First-principles data

According to DFT (PBEsol), B3-type Ga0.75Sc0.25N with Gd at 4.17% cation-site occupancy (stress-free, one quasi-random Ga34Sc12Gd2N48 cell) (remark: the same calculation in HSE06 missed its lab check; 4f levels left out) has a computed band gap E_g (counting any defect levels) of 2.2 eV.